amorphous Ga2O3 (a-Ga2O3), Ga atom (with a share of the trapped electrons; neighbours O at 1.86, 1.97 and 1.97 Å; nearest metal Ga at 2.62 Å; 1.56 Å from the defect) at an O vacancy (charge 0; the missing O was bonded to 3 Ga; nearest metals Ga at 1.6 Å, Ga at 1.7 Å, Ga at 1.8 Å, Ga at 3.2 Å and Ga at 3.4 Å) by LAK on r²SCAN geometries (remark: such values missed their lab check; a learned potential made the glass) => ⁷¹Ga quadrupolar coupling constant C_Q -23.2 MHz, η (EFG) 0.62
α-alumina (#167), pair made of zinc at the aluminum position and carbon at the aluminum position, charge +2, spin 1, about C1 symmetry, nucleus: O with 2 Al at 1.86 to 1.90 Å and 1 Zn at 1.96 Å, with the most spin by HSE06 hybrid DFT => p-projected spin magnetization within the atom's PAW sphere 0.648 electrons
ordered In0.5Al0.5P (#115), palladium at the aluminum position by G0W0 from r²SCAN + r²SCAN relaxation energies (remark: less sure for a partly filled d or f shell; a doubtful quasiparticle; not converged with the cell's size; not checked against measurements) => transition level ε(0/−) measured from the VBM 0.99 eV
bare monoclinic-phase HfO2 (001) substrate, surface Hf atom (bonded to 6 O, and to F of the adsorbate; 1.1 Å below the adsorbate-free surface's top heavy atom; Hf-O 1.92 to 2.62 Å, Hf-adsorbate F 2.31 Å) beside reacted hexafluorobutadiene (split into C4F4 (on Hf and O) and 2 × F (on Hf)), 0.95 nm⁻² coverage by r²SCAN ΔSCF on r²SCAN+rVV10 geometries (remark: its lab check passed, but had no case like this; the surface is metastable, as it has a lower form; other products may be lower; less sure for a transition metal in a compound) => ΔE_B(Hf 4f7/2) relative to the substrate line 0.19 eV, Hf 4f7/2 initial-state shift vs. the substrate line 0.00 eV, ΔBE_final(Hf 4f7/2) vs. substrate peak 0.19 eV
w-aluminum nitride, pair made of the nitrogen self-interstitial and the nitrogen self-interstitial, charge -2, Cs symmetry, local vibrational mode: the highest of 2 by r2SCAN meta-GGA => change in harmonic vibrational wavenumber upon ¹⁵N labeling of both ¹⁴N atoms in the defect -21.8 cm⁻¹, ¹⁴N → ¹⁵N isotope shift of the harmonic frequency for an N atom 1.52 Å from the defect N atom -7.7 cm⁻¹
an extra B atom in amorphous WN, mean over cells, without zero-point energy by PBEsol on rescaled r²SCAN geometries (remark: not checked against measurements; one hop may have a higher saddle; an unconverged hop may be higher; for H in metallic glasses such barriers are mostly above the measured ones; a learned potential made the glass) => permeation activation energy per atom, referred to the α-rhombohedral B reference state 1.88 eV
Rh (rhodium) (#225), tin atoms randomly occupying rhodium lattice sites, defect-to-lattice-site ratio 5.8:100 by DFT (PBEsol) => typical nearest-neighbor distance d(Sn–Sn) 3.49 Å, typical nearest-neighbor distance from Sn to Rh 2.67 Å, typical nearest-neighbor distance d(Rh–Rh) 2.64 Å
non-crystalline WO3, reaction W-O + H2O → W-OH + H-O of one molecule with one W-O bond, pre-reaction complex at a representative 1.94 Å W–O bond, attacked W coordinated by 6 O, leaving O by 2 W at 121° to that bond by r²SCAN+rVV10 (remark: a learned potential made the glass; other bonds change too; its cells are open ones, with large voids) => distance between the attacked W and the leaving O 1.94 Å, d(W–O) between the attacked atom and the O from the molecule 4.65 Å, distance between the O of the molecule and the transferred H 0.97 Å, distance between the leaving-group oxygen and the transferring hydrogen 5.45 Å